hybrid DFT (HSE06) predicts that F replacing O in LiNbO3-type zinc metatitanate [No. 161] (remark: further charges may be stable) has a transition level ε(1+/0) measured from the VBM of 3.65 eV and a transition level ε(1+/0) measured down from the CBM of 0.92 eV.
hybrid DFT (HSE06) gives a vacancy on the Sn sublattice in SnGeO4 [No. 65] a transition level ε(3−/4−) measured from the VBM of 2.17 eV and a transition level ε(3−/4−) measured down from the CBM of 0.80 eV.
DD-RSH-CAM predicts that O vacancy in BaAl2O4 [P6322] (site 2c at 1/3 2/3 0.25) (remark: further charges may be stable; The perfect crystal gains by a distortion that a defect or a carrier set off in another calculation, so it is probably unstable at 0 K, and these numbers are for the undistorted form) has a transition level ε(2+/1+) measured from the VBM of 4.32 eV, a transition level ε(2+/1+) measured down from the CBM of 3.49 eV, a transition level ε(1+/0) measured from the VBM of 4.76 eV and a transition level ε(1+/0) measured down from the CBM of 3.05 eV.
hybrid DFT (HSE06) predicts that antisite Tb on the Ta sublattice in M-terbium tantalate (remark: further charges may be stable; 4f levels left out) has a transition level ε(0/1−) measured from the VBM of 0.75 eV, a transition level ε(0/1−) measured down from the CBM of 4.96 eV, a transition level ε(1−/2−) measured from the VBM of 1.30 eV and a transition level ε(1−/2−) measured down from the CBM of 4.40 eV.
hybrid DFT (HSE06) gives S replacing N in Mg4TiN4 [No. 2] (Wyck. 2i, x/a = 0.34, y/b = 0.32, z/c = 0.53) (remark: further charges may be stable) a transition level ε(1+/0) measured from the VBM of 2.74 eV and a transition level ε(1+/0) measured down from the CBM of 0.04 eV.
hybrid DFT (HSE06) predicts that a vacancy on the Cs sublattice in cesium peroxide [No. 71] (remark: further charges may be stable) has a transition level ε(0/1−) measured from the VBM of 0.66 eV and a transition level ε(0/1−) measured down from the CBM of 2.56 eV.
DFT (r2SCAN) gives a pair made of La replacing Zr and Ca replacing Zr in m-zirconia (remark: the host may rearrange around Ca_Zr–La_Zr(0); the host may rearrange around Ca_Zr–La_Zr(-1)) a transition level ε(0/1−) measured from the VBM of 0.13 eV.
hybrid DFT (HSE06) predicts that H in an interstitial position in monoclinic Cu2SiS3 [No. 9] has a transition level ε(1+/1−) measured from the VBM of 0.89 eV and a transition level ε(1+/1−) measured down from the CBM of 1.56 eV.